Simulation summary

[GW (G₀W₀@PBE)] cubic ZnTe (F-43m, cubic): calculated energy band gap = 2.1 eV; vs observed: band gap 2.2 eV (approximate)
[LDA (VWN)] BiAsTe (P3m1): calculated energy band gap = 0.0 eV